Simulation summary

When an intermediate in the gas-phase exchange of ligands between TaI5 and AlCl3 to give TaClI4 and AlCl2I (singlet, with both the old and the new bonds) is calculated with ωB97X-D3(BJ), the Al-I internuclear distance for the bond formed in going from reactants to products is 2.56 Å and the Mayer bond index of the Al-I bond that the reaction creates is 0.73.

When an intermediate of the gas-phase ligand exchange CuI + Al(CH3)3 → Cu(CH3) + Al(CH3)2I (singlet, with both the old and the new bonds) is calculated with ωB97X-D3(BJ), the Al-I internuclear distance for the bond formed in going from reactants to products is 2.81 Å and the Mayer bond index of the Al-I bond that the reaction creates is 0.43.

When the pre-reactive complex for gas-phase ligand exchange between NbI5 and AlCl3 to form NbClI4 and AlCl2I (singlet) is calculated with ωB97X-D3(BJ), the Al-I internuclear distance for the bond formed in going from reactants to products is 2.66 Å and the Mayer bond index of the Al-I bond that the reaction creates is 0.62.

When the pre-reactive complex for gas-phase ligand exchange between SiH2I2 and AlH3 to form SiH3I and AlH2I (singlet) is calculated with ωB97X-D3(BJ), the Al-I internuclear distance for the bond formed in going from reactants to products is 2.81 Å and the Mayer bond index of the Al-I bond that the reaction creates is 0.37.

When an intermediate of the gas-phase ligand exchange HfI4 + AlH3 → HfHI3 + AlH2I (singlet, with both the old and the new bonds) is calculated with ωB97X-D3(BJ), the Al-I internuclear distance for the bond formed in going from reactants to products is 2.54 Å and the Mayer bond index of the Al-I bond that the reaction creates is 0.85.

When the MoH(O)2I···Al(CH3)2I product complex formed by gas-phase ligand exchange between MoO2I2 and AlH(CH3)2 (singlet) is calculated with ωB97X-D3(BJ), the Al-I internuclear distance for the bond formed in going from reactants to products is 2.76 Å and the Mayer bond index of the Al-I bond that the reaction creates is 0.34.

When an intermediate in the gas-phase exchange of ligands between TaI5 and Al(CH3)2Cl to give TaClI4 and Al(CH3)2I (singlet, with both the old and the new bonds) is calculated with ωB97X-D3(BJ), the Al-I internuclear distance for the bond formed in going from reactants to products is 2.64 Å and the Mayer bond index of the Al-I bond that the reaction creates is 0.56.

We ran ωB97X-D3(BJ) on the activated complex through which MoO2I2 and Al(CH3)3 exchange ligands in the gas phase to form MoO2(CH3)I and Al(CH3)2I (singlet path) and found that its distance between the Al and I atoms of the bond being made is 4.54 Å and its Mayer bond order (MBO) of the Al–I bond being formed is 0.00.